DFT results

Compound  Space group  Theory  Bulk elastic modulus [GPa]
Ta-Nb-Co compound Ta3Nb4Co6  R-3m  GGA-PBEsol  239